Computed values

Calculations on a sheet of HfSTe with GGA-PBEsol (remark: doubtful) yield an E_vac − EF of 4.8 eV.